Calculated properties

With r2SCAN molecular dynamics, we obtain for a recoiling Si atom in Si2N2O (sinoite structure, axes c < b < a, bonded to 3 N and 1 O, 200-atom cell at 0 K, kicked about 3° off the line of one of its bonds, away from that neighbour, 68° from pointing at a bonded neighbour, 81° from the c axis, on a line that passes 1.6 Å from the N atom 0.7 Å ahead, one trajectory after a recoil of 42.8 eV) a potential energy over the perfect crystal's (at 3.28 fs) of 3.08 eV, a potential energy over the perfect crystal's (at 5.29 fs) of 5.14 eV, a potential energy over the perfect crystal's (at 7.35 fs) of 6.89 eV, a potential energy over the perfect crystal's (at 10.92 fs) of 10.14 eV, a potential energy over the perfect crystal's (at 16.25 fs) of 14.54 eV and a potential energy over the perfect crystal's (at 24.68 fs) of 18.64 eV. Calculations on a recoiling Sb atom in Sb2Te3 (tetradymite structure, bonded to 6 Te, 140-atom cell at 0 K, at r2SCAN+rVV10's lattice, kicked about 3° off [11-20], 43° from pointing at a bonded neighbour, on a line that passes 0.2 Å from the Sb atom 4.3 Å ahead, one trajectory after a recoil of 7.57 eV) with r2SCAN molecular dynamics yield a potential energy over the perfect crystal's (at 865.28 fs) of 4.12 eV. With r2SCAN molecular dynamics, we obtain for a recoiling B atom in boron nitride (hexagonal BN structure, bonded to 3 N, 192-atom cell at 0 K, at r2SCAN+rVV10's lattice, kicked along [0.82 0.18 -1 0.92], 69° from pointing at a bonded neighbour, on a line that passes 0.7 Å from the B atom 4.3 Å ahead, one trajectory after a recoil of 35.7 eV) a potential energy over the perfect crystal's (at 23.22 fs) of 26.25 eV, a potential energy over the perfect crystal's (at 35.12 fs) of 27.94 eV, a potential energy over the perfect crystal's (at 51.38 fs) of 27.18 eV, a potential energy over the perfect crystal's (at 76.3 fs) of 26.03 eV, a potential energy over the perfect crystal's (at 115.1 fs) of 23.64 eV and a potential energy over the perfect crystal's (at 173.04 fs) of 21.91 eV. With PBEsol on r2SCAN geometries, we obtain for a recoiling S atom in MoS2 (2H polytype, bonded to 3 Mo, 150-atom cell at 0 K, at r2SCAN+rVV10's lattice, kicked about 3° off the line of one of its bonds, away from that neighbour, 98° from pointing at a bonded neighbour, 133° from the c axis, on a line that passes 0.2 Å from the S atom 4.8 Å ahead, one trajectory after a recoil of 9.09 eV) (remark: not checked against measurements) a potential energy over the perfect crystal's (at the trajectory's highest frame) of 7.71 eV.